{"formula": "Pb2ZrTiO6 (PZT 50/50)", "sg": "P4mm, no. 99", "xc": "r2SCAN+rVV10", "E_f [eV atom⁻¹]": -2.68}
{"formula": "Zn2Mg5O7", "sg": "C2/m, no. 12", "xc": "GGA-PBE", "E_f [eV atom⁻¹]": -2.32}
{"formula": "ordered PbS0.8Te0.2", "sg": "I4/m, no. 87", "xc": "GGA-PBEsol", "E_f [eV atom⁻¹]": -0.48}
{"formula": "LuN", "sg": "Fm-3m", "xc": "PBE+D3", "E_f [eV atom⁻¹]": -1.97, "measured": "formation enthalpy -72.2 kcal/mol (NaCl type)"}
{"formula": "ZrVSi2", "sg": "Pmmm", "xc": "PET-MAD-S 1.6 (machine-learned potential)", "E_f [eV atom⁻¹]": -0.31}
{"formula": "HfMoN2", "sg": "P3m1", "xc": "AM05", "E_f [eV atom⁻¹]": -1.13}
{"formula": "Mg5Zn3Se6Te2", "sg": "P1", "case": "P1 order with 58% unlike pairs", "xc": "PET-MAD-S 1.6+D3(BJ) (machine-learned potential)", "E_f [eV atom⁻¹]": -1.13}
{"formula": "ZnSe (zinc selenide)", "sg": "Fm-3m, no. 225", "xc": "PET-OMat-S (machine-learned potential)", "remark": "doubtful: it includes the strain energy of another functional's geometry", "E_f [eV atom⁻¹]": -0.39, "measured": "ZnSe (F-43m): formation enthalpy -164.54 kJ/mol (298 K)"}